## a single Al adatom at a close-packed step of Ni(100)
r2SCAN+rVV10 results
remark: this method missed its lab check on barriers
E_a for hopping on the upper terrace: 0.699 eV
activation energy for adatom hopping along the foot of the step: 0.484 eV
E_hop for descent over the step (from the upper edge): 0.993 eV
Ehrlich–Schwoebel barrier for hopping (step-descent saddle energy minus terrace saddle energy): 0.536 eV
downhill exchange barrier at the step, from the upper edge: 0.797 eV
Ehrlich–Schwoebel barrier for exchange (step-descent saddle energy minus terrace saddle energy): 0.340 eV

## a single Co adatom at an A step (with a square microfacet) of Pd(111)
RPBE results
remark: the same calculation in r2SCAN+rVV10 missed its lab check on barriers; the adatom is metastable, as it's lower once it enters or rearranges the surface; the slab's magnetism may be an artefact
E_a for hopping on the upper terrace: 0.115 eV
activation energy for adatom hopping along the foot of the step: 0.543 eV
E_hop for descent over the step (from the upper edge): 0.523 eV
Ehrlich–Schwoebel barrier for hopping (step-descent saddle energy minus terrace saddle energy): 0.476 eV
downhill exchange barrier at the step, from the upper edge: 0.108 eV
Ehrlich–Schwoebel barrier for exchange (step-descent saddle energy minus terrace saddle energy): 0.061 eV

## a single Ni adatom at a B step (with a triangular microfacet) of Rh(111)
r2SCAN+rVV10 results
remark: this method missed its lab check on barriers; the slab's magnetism may be an artefact
E_a for hopping on the upper terrace: 0.181 eV
activation energy for adatom hopping along the foot of the step: 0.445 eV
E_hop for descent over the step (from the upper edge): 0.643 eV
Ehrlich–Schwoebel barrier for hopping (step-descent saddle energy minus terrace saddle energy): 0.490 eV
downhill exchange barrier at the step, from the upper edge: 0.475 eV
Ehrlich–Schwoebel barrier for exchange (step-descent saddle energy minus terrace saddle energy): 0.322 eV

## single Ta adatom at a triangular-microfacet step edge (B step) on the (0001) face of Ru
PBEsol results
remark: the same calculation in r2SCAN+rVV10 missed its lab check on barriers
E_a for hopping on the upper terrace: 0.515 eV
activation energy for adatom hopping along the foot of the step: 0.684 eV
E_hop for descent over the step (from the upper edge): 0.752 eV
Ehrlich–Schwoebel barrier for hopping (step-descent saddle energy minus terrace saddle energy): 0.436 eV
downhill exchange barrier at the step, from the upper edge: 0.571 eV
Ehrlich–Schwoebel barrier for exchange (step-descent saddle energy minus terrace saddle energy): 0.254 eV

## one Cu adatom at the A step of Zr(0001), the step with a square microfacet
PBEsol results
remark: the same calculation in r2SCAN+rVV10 missed its lab check on barriers
E_a for hopping on the upper terrace: 0.095 eV
activation energy for adatom hopping along the foot of the step: 0.403 eV
E_hop for descent over the step (from the upper edge): 0.690 eV
Ehrlich–Schwoebel barrier for hopping (step-descent saddle energy minus terrace saddle energy): 0.718 eV
downhill exchange barrier at the step, from the upper edge: 0.209 eV
Ehrlich–Schwoebel barrier for exchange (step-descent saddle energy minus terrace saddle energy): 0.237 eV

## single Hf adatom at a triangular-microfacet step edge (B step) on the (111) face of Ag
r2SCAN+rVV10 results
remark: this method missed its lab check on barriers; a lower route may have been missed; the adatom is metastable, as it's lower once it enters or rearranges the surface
E_a for hopping on the upper terrace: 0.050 eV
activation energy for adatom hopping along the foot of the step: 0.366 eV
E_hop for descent over the step (from the upper edge): 0.776 eV
Ehrlich–Schwoebel barrier for hopping (step-descent saddle energy minus terrace saddle energy): 0.726 eV
downhill exchange barrier at the step, from the upper edge: 0.064 eV
Ehrlich–Schwoebel barrier for exchange (step-descent saddle energy minus terrace saddle energy): 0.013 eV

## one Co adatom at the A step of Au(111), the step with a square microfacet
PBEsol results
remark: the same calculation in r2SCAN+rVV10 missed its lab check on barriers
E_a for hopping on the upper terrace: 0.110 eV
activation energy for adatom hopping along the foot of the step: 0.713 eV
E_hop for descent over the step (from the upper edge): 0.526 eV
Ehrlich–Schwoebel barrier for hopping (step-descent saddle energy minus terrace saddle energy): 0.326 eV
downhill exchange barrier at the step, from the upper edge: 0.087 eV
Ehrlich–Schwoebel barrier for exchange (step-descent saddle energy minus terrace saddle energy): -0.113 eV

## Al monomer at a close-packed step on Pt(100)
r2SCAN+rVV10 results
remark: this method missed its lab check on barriers; the program warned about an electronic state
E_a for hopping on the upper terrace: 1.313 eV
activation energy for adatom hopping along the foot of the step: 0.793 eV
E_hop for descent over the step (from the upper edge): 1.306 eV
Ehrlich–Schwoebel barrier for hopping (step-descent saddle energy minus terrace saddle energy): 0.198 eV
downhill exchange barrier at the step, from the upper edge: 0.587 eV
Ehrlich–Schwoebel barrier for exchange (step-descent saddle energy minus terrace saddle energy): -0.521 eV

## one Sb adatom at the A step of Cu(111), the step with a square microfacet
RPBE results
remark: the same calculation in r2SCAN+rVV10 missed its lab check on barriers
E_a for hopping on the upper terrace: 0.048 eV
activation energy for adatom hopping along the foot of the step: 0.322 eV
E_hop for descent over the step (from the upper edge): 0.596 eV
Ehrlich–Schwoebel barrier for hopping (step-descent saddle energy minus terrace saddle energy): 0.424 eV
downhill exchange barrier at the step, from the upper edge: 0.113 eV
Ehrlich–Schwoebel barrier for exchange (step-descent saddle energy minus terrace saddle energy): -0.059 eV

## Rh monomer at a close-packed step on V(110)
r2SCAN+rVV10 results
remark: this method missed its lab check on barriers; the adatom is metastable, as it's lower once it enters or rearranges the surface; the program warned about an electronic state
E_a for hopping on the upper terrace: 0.392 eV
Ehrlich–Schwoebel barrier for hopping (step-descent saddle energy minus terrace saddle energy): 1.483 eV
Ehrlich–Schwoebel barrier for exchange (step-descent saddle energy minus terrace saddle energy): 0.223 eV

## single Ta adatom at a close-packed step of fcc Co(100)
r2SCAN+rVV10 results
remark: this method missed its lab check on barriers; the adatom is metastable, as it's lower once it enters or rearranges the surface
E_a for hopping on the upper terrace: 0.564 eV
activation energy for adatom hopping along the foot of the step: 0.313 eV
E_hop for descent over the step (from the upper edge): 1.179 eV
Ehrlich–Schwoebel barrier for hopping (step-descent saddle energy minus terrace saddle energy): 0.635 eV
downhill exchange barrier at the step, from the upper edge: 0.499 eV
Ehrlich–Schwoebel barrier for exchange (step-descent saddle energy minus terrace saddle energy): -0.045 eV

## single Pt adatom at a triangular-microfacet step edge (B step) on the (111) face of Ir
r2SCAN+rVV10 results
remark: this method missed its lab check on barriers; the program warned about an electronic state
E_a for hopping on the upper terrace: 0.315 eV
activation energy for adatom hopping along the foot of the step: 0.910 eV
E_hop for descent over the step (from the upper edge): 0.451 eV
Ehrlich–Schwoebel barrier for hopping (step-descent saddle energy minus terrace saddle energy): -0.039 eV
downhill exchange barrier at the step, from the upper edge: 0.996 eV
Ehrlich–Schwoebel barrier for exchange (step-descent saddle energy minus terrace saddle energy): 0.506 eV